Simulation summary

LiCu3HfS4 (P-43m); r²SCAN shifted to the HSE06 gap; refractive index in the long-wavelength limit 2.38; high-frequency relative permittivity 5.67; index of refraction at 589 nm 2.51; reciprocal dispersive power 14; direct optical absorption onset E_onset at 1 μm⁻¹ 3.27 eV; calculated absorption edge offset above E_g 0.11 eV
MgTaV2O6 (P1); r²SCAN+U; energy above the convex hull 32 meV/atom; ρ_calc 6.21 g/cm3; formation energy E_f calculated with spin–orbit coupling (SOC) -2.805 eV/atom
magnesium palladium copper boride (Mg2Pd4Cu2B) (I4/mmm, tetragonal); r2SCAN; shear modulus 41.9 GPa; Young's modulus 114 GPa; Poisson's ratio 0.37; ρ_calc 8.20 g/cm3; bulk modulus −V(∂P/∂V) 142 GPa; elastic anisotropy index Aᵁ 0.36
At1 O1 Tl3 (P63/mmc, hexagonal); r²SCAN+rVV10; electric field gradient V_zz at Tl -20.4 ×10²¹ V/m²; electric field gradient asymmetry η at the thallium nucleus 0.90; electric field gradient V_zz at O -0.84 ×10²¹ V/m²; electric field gradient asymmetry η at the oxygen nucleus 0.00; abs(C_Q) for O 0.523 MHz; highest O NQR frequency 0.157 MHz
lithium aluminum chromium oxide (Li3Al2CrO6) (C2/m, monoclinic); r²SCAN+U; calculated direct band gap 4.21 eV
Hf2Rh3In (P4/mmm); r2SCAN; electric field gradient V_zz at Hf 6.02 ×10²¹ V/m²; electric field gradient asymmetry η at the hafnium nucleus 0.00; abs(C_Q) for Hf 490 MHz; highest Hf NQR frequency 105 MHz; electric field gradient V_zz at In -4.60 ×10²¹ V/m²; electric field gradient asymmetry η at the indium nucleus 0.00
Zn2InRuO6 (C2/c); r2SCAN; abs(C_Q) for In 160 MHz; highest In NQR frequency 26.5 MHz; electric field gradient V_zz at Ru -6.16 ×10²¹ V/m²; electric field gradient asymmetry η at the ruthenium nucleus 0.26; abs(C_Q) for Ru 68.5 MHz; highest Ru NQR frequency 20.3 MHz
C14H11NO (P21, monoclinic); r²SCAN+rVV10; electric field gradient V_zz at O 13.9 ×10²¹ V/m²; electric field gradient asymmetry η at the oxygen nucleus 0.42; abs(C_Q) for O 8.63 MHz; highest O NQR frequency 2.51 MHz; electric field gradient V_zz at N -4.14 ×10²¹ V/m²; electric field gradient asymmetry η at the nitrogen nucleus 0.67
C6H8Ag2N4O6S (P-1, triclinic); r²SCAN+rVV10; per-atom electron population of the occupied Ag(4d) states 9.9; Ag 4d-band center vs. VBM (occupied states) -1.83 eV; per-atom electron population of the occupied C(2p) states 2.4; C 2p-band center vs. VBM (occupied states) -6.28 eV; per-atom electron population of the occupied O(2p) states 5.0; O 2p-band center vs. VBM (occupied states) -3.66 eV
Sb1 Te3 (Pmmm, orthorhombic); r²SCAN+rVV10; per-atom electron population of the occupied Te(5p) states 4.0; normalized first moment of the occupied Te 5p projected density of states about E_F -3.16 eV
Ag3 S1 Te2 (Cmcm, orthorhombic); r²SCAN+rVV10; λ at the reflectance dip 460 nm; R_min at the reflectivity dip 22 %
barium copper zinc germanide (Ba2CuZn3Ge4) (P-4m2, tetragonal); r2SCAN; unscreened Drude plasma frequency ħω_p 4.11 eV; minimum unscreened plasma energy over polarizations 2.96 eV; lowest-energy plasmon 12.31 eV; solar absorptance of an opaque sample 43 %; daylight transmittance of a 10 nm film 28 %; energy width ΔE of the hyperbolic window 0.09 eV